Computed values

We ran r2SCAN on fcc Ir(110) slab with a clean, flat surface (surface cell area 125 Å²) (remark: not checked against measurements) and found that its k∥-conserving fraction of electron reflection is 1 and its probability of electron reflection into another band is 0.24.
When fcc Rh(100) roughened by a compact island of about half a monolayer of its own atoms (surface cell area 116 Å²) is calculated with r2SCAN (remark: not checked against measurements), the k∥-conserving fraction of electron reflection is 0.33 and the probability of electron reflection into another band is 0.43.
When the clean, atomically smooth (110) surface of body-centered cubic tungsten (surface cell area 114 Å²) is calculated with r2SCAN (remark: not checked against measurements), the k∥-conserving fraction of electron reflection is 1 and the probability of electron reflection into another band is 0.04.
When Si-terminated fluorite NiSi2(111) with a flat, clean surface (cut with its top layer 0.78 Å above the next (Ni) layer, 151 Å² surface cell) is calculated with r2SCAN (remark: not checked against measurements), the k∥-conserving fraction of electron reflection is 1 and the probability of electron reflection into another band is 0.23.